Computed values

trigonal Al2InN3 in P3m1 | SCAN0 | volume 11.8 Å3/atom
monoclinic SbNO in Cc | GW (G0W0 from r2SCAN) | calculated direct band gap 3.454 eV
cubic Al2NiPt in Fm-3m | r2SCAN meta-GGA | C44 107.2 GPa | isotropic Poisson ratio (VRH) 0.375
tetragonal SnZn2Ru4Ge in P4/mmm | SevenNet-l3i5 (machine-learned potential) | lowest zone-centre optic mode frequency (negative when imaginary) 72.73 1/cm
Ti4NiCu in P4/mmm | DFT-LDA (remark: without LO-TO splitting) | top zone-centre optical mode 330 1/cm
cubic AlAg4Y in F-43m, using the YAg4In cell parameters | revTPSS (remark: doubtful: the average over energy may be far from the value at the Fermi level itself, and can even change the other way) | DOS within ~0.2 eV of EF 0.194 states/eV per atom
KFeO3 in R3 | BEEF-vdW | magnetic moment 0.00 μ_B/atom
tetragonal CsRb2TeH in P4/mmm | r2SCAN meta-GGA | directional harmonic mean hole mass ⟨1/mh*⟩⁻¹ 0.755 m0
awaruite (FeNi3), ε_[110] = -3%, uniaxial | PBEsol+SOC | calculated E_gap 0.00 eV
Au3VTe4 in P-43m | PBEsol+DMFT | calculated E_gap 0.27 eV
monoclinic W2InScN6 in Pm, -2% (100) biaxial strain | HSEsol | volume 13.6 Å3/atom
Cs2Pd2PtSe4 in Fmmm | r2SCAN meta-GGA | heat of formation -0.87 eV per atom